Computed values

Within r2SCAN+SOC, tetragonal AuNb8 [I4/mmm] is found to have a near-Fermi-level density of states (DOS, window half-width ≈ 0.2 eV) of 0.836 states/eV per atom. Within PBEsol, trigonal AlAsGa3Sb3 [P3m1] (-3% strain along [11-20], no Poisson relaxation) is found to have a near-Fermi-level density of states (DOS, window half-width ≈ 0.2 eV) of 0.031 states/eV per atom, a strain-induced change in total energy of 7.935 meV/atom and a uniaxial stress σ (positive in tension) of -3.220 GPa. tetragonal VW2 [I4/mmm] was studied in PBEsol, where its near-Fermi-level density of states (DOS, window half-width ≈ 0.2 eV) equals 0.440 states/eV per atom and its Fermi-surface average of vF equals 7.018 10⁵ m/s. tetragonal Al5Co4Ta [P4/mmm] was studied in mBEEF, where its near-Fermi-level density of states (DOS, window half-width ≈ 0.2 eV) equals 0.418 states/eV per atom. tetragonal Ga2SiZr [P4/mmm] (in the unit cell of ZrGa2Al) was studied in LDA, where its near-Fermi-level density of states (DOS, window half-width ≈ 0.2 eV) equals 0.500 states/eV per atom. trigonal C3Ti2WZr3 [P3m1] (in the unit cell of Ti2Ta3WC3) was studied in r2SCAN, where its near-Fermi-level density of states (DOS, window half-width ≈ 0.2 eV) equals 0.779 states/eV per atom. Within r2SCAN, B1 columbium carbide (+1.8% [110]/[001] shear strain) is found to have a near-Fermi-level density of states (DOS, window half-width ≈ 0.2 eV) of 0.353 states/eV per atom, a Fermi-surface average of vF of 8.371 10⁵ m/s, a strain-induced change in total energy of 1.965 meV/atom and a shearing stress (τ) of 3.213 GPa. Within LDA, AuRhIn2 [P4/mmm] is found to have a near-Fermi-level density of states (DOS, window half-width ≈ 0.2 eV) of 0.470 states/eV per atom and a Fermi-surface average of vF of 6.482 10⁵ m/s. IrCu2 [P-3m1] was studied in rSCAN, where its near-Fermi-level density of states (DOS, window half-width ≈ 0.2 eV) equals 0.682 states/eV per atom and its Fermi-surface average of vF equals 4.313 10⁵ m/s. Within r2SCAN+SOC, tetragonal Al4InPt5 [P4/mmm] is found to have a near-Fermi-level density of states (DOS, window half-width ≈ 0.2 eV) of 0.280 states/eV per atom. Within r2SCAN, hexagonal NbS (niobium(II) sulfide) [P-6m2] is found to have a near-Fermi-level density of states (DOS, window half-width ≈ 0.2 eV) of 0.598 states/eV per atom, a Fermi-surface average of vF of 5.771 10⁵ m/s, an isotropically averaged Drude plasma energy of 6.049 eV, a Drude ħω_p (ab-plane component) of 5.477 eV, a ħω_p,c of 7.055 eV and a directionally averaged resistivity–mean free path product of 8.331 10⁻¹⁶ Ω m². Within SG4, cubic MgPt6Zn [Fm-3m] (remark: doubtful) is found to have a near-Fermi-level density of states (DOS, window half-width ≈ 0.2 eV) of 0.870 states/eV per atom. Within HSE06, C15b CaMgNi4 (remark: doubtful: a missing or small moment may come from starting with too little spin, or none) is found to have a near-Fermi-level density of states (DOS, window half-width ≈ 0.2 eV) of 0.665 states/eV per atom. Within r2SCAN+rVV10, hexagonal PPdSc [P-62m] is found to have a near-Fermi-level density of states (DOS, window half-width ≈ 0.2 eV) of 0.146 states/eV per atom. D022 Ni3V [I4/mmm] ((001) in-plane biaxial strain of -1.5%) was studied in r2SCAN, where its near-Fermi-level density of states (DOS, window half-width ≈ 0.2 eV) equals 0.638 states/eV per atom, its Fermi-surface average of vF equals 2.948 10⁵ m/s, its strain-induced change in total energy equals 5.398 meV/atom and its mean biaxial stress (tension positive) equals -5.300 GPa. Within rVV10, trigonal Ta2Si (ditantalum silicide) [P-3m1] ((10-10) in-plane biaxial strain of -3%) is found to have a near-Fermi-level density of states (DOS, window half-width ≈ 0.2 eV) of 0.414 states/eV per atom, a Fermi-surface average of vF of 4.958 10⁵ m/s, a strain-induced change in total energy of 15.37 meV/atom and a mean biaxial stress (tension positive) of -4.972 GPa. Within r2SCAN, tetragonal CdCsSb [P4/nmm] (in the unit cell of CsCdAs) is found to have a near-Fermi-level density of states (DOS, window half-width ≈ 0.2 eV) of 0.051 states/eV per atom. orthorhombic As3Sc4Se [Cmmm] was studied in rev-vdW-DF2, where its near-Fermi-level density of states (DOS, window half-width ≈ 0.2 eV) equals 0.254 states/eV per atom. Within WC, cubic CoInTi2 [F-43m] is found to have a near-Fermi-level density of states (DOS, window half-width ≈ 0.2 eV) of 0.850 states/eV per atom, a Fermi-surface average of vF of 1.435 10⁵ m/s, a spin polarisation in the vicinity of the Fermi level of 98.31 % and a maximum local spin moment of 1.074 μ_B. Ru3Zn [P4/mmm] was studied in HSE06, where its near-Fermi-level density of states (DOS, window half-width ≈ 0.2 eV) equals 0.850 states/eV per atom, its Fermi-surface average of vF equals 4.877 10⁵ m/s, its GH equals 114.2 GPa, its E_VRH equals 297.2 GPa, its elastic stiffness constant C11 equals 448.7 GPa and its elastic stiffness constant C12 equals 133.7 GPa. monoclinic Pt2S2Se4Sn [C2/m] was studied in LDA (remark: doubtful: it relaxed to a cell whose proportions differ from the given one's by over 8%), where its near-Fermi-level density of states (DOS, window half-width ≈ 0.2 eV) equals 0.115 states/eV per atom. Within r2SCAN+SOC, tetragonal CMo2N2Ti [I4mm] is found to have a near-Fermi-level density of states (DOS, window half-width ≈ 0.2 eV) of 0.349 states/eV per atom. LiScCu4 [F-43m] was studied in PBEsol, where its near-Fermi-level density of states (DOS, window half-width ≈ 0.2 eV) equals 0.657 states/eV per atom, its GH equals 40.81 GPa, its E_VRH equals 108.7 GPa, its elastic stiffness constant C11 equals 151.6 GPa, its elastic stiffness constant C12 equals 85.70 GPa and its elastic stiffness constant C44 equals 47.06 GPa. cubic HfMgPtZn [F-43m] ((001) in-plane biaxial strain of -1.5%) was studied in PBEsol, where its near-Fermi-level density of states (DOS, window half-width ≈ 0.2 eV) equals 0.438 states/eV per atom, its Fermi-surface average of vF equals 4.197 10⁵ m/s, its strain-induced change in total energy equals 2.124 meV/atom and its mean biaxial stress (tension positive) equals -1.457 GPa. HfTiSe2Te2 [P3m1] (+2% biaxial strain in the (0001) plane, other dimensions held) was studied in rVV10, where its near-Fermi-level density of states (DOS, window half-width ≈ 0.2 eV) equals 0.363 states/eV per atom, its strain-induced change in total energy equals 6.382 meV/atom and its mean biaxial stress (tension positive) equals 1.894 GPa. Within LDA, cubic AlCuPtZr [F-43m] is found to have a near-Fermi-level density of states (DOS, window half-width ≈ 0.2 eV) of 0.364 states/eV per atom and a Fermi-surface average of vF of 3.736 10⁵ m/s. monoclinic CNTaTi3 [Cm] was studied in LDA, where its near-Fermi-level density of states (DOS, window half-width ≈ 0.2 eV) equals 0.751 states/eV per atom. hexagonal B2Ru3Sc [P6/mmm] (in the unit cell of LuRu3B2) was studied in HSE06, where its near-Fermi-level density of states (DOS, window half-width ≈ 0.2 eV) equals 0.509 states/eV per atom. VWRhAu [Pmmm] was studied in HSE06, where its near-Fermi-level density of states (DOS, window half-width ≈ 0.2 eV) equals 0.496 states/eV per atom, its Fermi-surface average of vF equals 5.044 10⁵ m/s, its GH equals 131.4 GPa, its E_VRH equals 338.7 GPa, its polycrystalline Poisson's ratio ν (Hill average) equals 0.289 and its speed of sound (longitudinal, polycrystalline) equals 5.389 km/s. Within BLYP, Ni2InAuSn2 [P-4m2] (on the lattice of Cu2InAuSn2) is found to have a near-Fermi-level density of states (DOS, window half-width ≈ 0.2 eV) of 0.688 states/eV per atom. orthorhombic IrMo2Ni [Cmmm] was studied in r2SCAN+rVV10, where its near-Fermi-level density of states (DOS, window half-width ≈ 0.2 eV) equals 0.780 states/eV per atom and its Fermi-surface average of vF equals 4.045 10⁵ m/s. Within revTPSS, orthorhombic SnTiV2 [Ama2] (in the unit cell of TiNb2Sn) is found to have a near-Fermi-level density of states (DOS, window half-width ≈ 0.2 eV) of 1.273 states/eV per atom, a spin polarisation in the vicinity of the Fermi level of -29.55 % and a maximum local spin moment of 1.305 μ_B.